First-principles data

BrPV2 in Amm2, at 5 GPa
functional: DFT-PBE
distance from phosphorus to the furthest atom in its first coordination sphere: 2.464 Å
relative change in volume ΔV/V0: -13.61 %